First-principles data

Compound  Space group  Case  Theory  Remark  Result  measured
NbSiC₂  P3m1, No. 156  -  PET-OMAD-S (machine-learned potential)  -  lowest optical phonon at the zone centre (negative if imaginary) 75.22 cm⁻¹  -
titanium monosilicide  Cmmm, No. 65  -  GGA-PBEsol  -  lowest optical phonon at the zone centre (negative if imaginary) 149.9 cm⁻¹  -
EuBaHfTiO₆  F-43m, No. 216  -  CHGNet 0.3.0+D3(BJ) (machine-learned potential)  -  volume 13.3 Å³ per atom  -
Pt₂NiCu₃  Cm, No. 8  -3% biaxial strain in the (001) plane, other dimensions held  SevenNet-0 (machine-learned potential)  -  energy relative to the unstrained cell 38.22 meV/atom; mean in-plane stress, positive in tension -17.26 GPa  -
SnSi₂O₆  C222, No. 21  -  LAK  -  calculated band gap 3.88 eV  -
Sc₅AlN₆  P31m, No. 157  -  PET-OMat-S (machine-learned potential)  -  shear modulus (Hill average) 72.42 GPa; Young's modulus (Hill average) 188.5 GPa; elastic constant C11 236.3 GPa; elastic constant C12 160.1 GPa; elastic constant C13 95.91 GPa; elastic constant C33 253.4 GPa  -
AgWO3  Pm-3m  -  GGA-PBEsol  -  shear modulus (Hill average) 59.90 GPa; Young's modulus (Hill average) 166.1 GPa; elastic constant C11 472.6 GPa; elastic constant C12 128.6 GPa; elastic constant C44 24.01 GPa; Poisson's ratio (Hill average) 0.386  -
2H-tin(IV) sulfide  P-3m1, No. 164  -3% uniaxial strain along [11-20], other dimensions held  GW (G₀W₀@PBE)  -  calculated smallest direct gap 2.576 eV  unstrained SnS2 (CdI2 type (C6), P-3m1): smallest direct gap 2.88 eV (direct transition, optical absorption)
Si₃CGe₂  P3m1, No. 156  +2% biaxial strain in the (0001) plane  GGA-PBEsol  -  volume 18.0 Å³ per atom  -
ordered In₀.₅Ga₀.₅Te  -  sheet  r2SCAN+D3(BJ)  doubtful  electron affinity 3.90 eV  -
wurtzite cadmium(II) sulfide  -  -  GGA-PBE  -  elastic constant C33 86.78 GPa; elastic constant C44 14.89 GPa; Poisson's ratio (Hill average) 0.356; longitudinal speed of sound in a polycrystal 4.090 km/s; transverse speed of sound in a polycrystal 1.935 km/s; elastic Debye temperature 218.5 K  C33 94.1 GPa (hexagonal, single crystal, 298 K), C44 14.9 GPa (hexagonal, single crystal, constant electric field), Poisson's ratio 0.38 (hexagonal, 293 K, polycrystal average from single-crystal data), longitudinal speed of sound 4.24 km/s (wurtzite), transverse speed of sound 1800 m/s (hexagonal, class 6mm, piezoelectrically stiffened shear mode v4D), Debye temperature 216 K (calorimetric, low-temperature limit, T = 0; Mn impurity present)
Ge₂Si₉C  P3m1, No. 156  -  GGA-PBE  -  density of states within about 0.4 eV of the Fermi level 0.076 states/eV per atom  -